According to PET-OMat-S (machine-learned potential), a neutral Vac<sub>Si</sub> center (site 2 of 3) in Si<sub>3</sub>CGe<sub>2</sub> (#8) (36-atom cell, from the pure elements) has an E<sub>form</sub> of 2.72 eV.
At the SOGGA level, an O<sub>F</sub> center in MnSrF<sub>6</sub> (#166) (1 in 24) shows a net spin magnetization integrated over the cell of 11.01 Bohr magnetons and a maximum local spin moment of 2.689 Bohr magnetons.